First-principles data

Calculations on P21/c ZrO$_2$ with 6.25% of the cations replaced by Y, charge-balanced by O vacancies at 1.56% site concentration (stress-free, one quasi-random Zr30Y2O63 cell) with r2SCAN+rVV10 yield a shortest edge of the pseudocubic cell of 5.169 Å, a middle edge of the pseudocubic cell of 5.227 Å and a longest edge of the pseudocubic cell of 5.328 Å.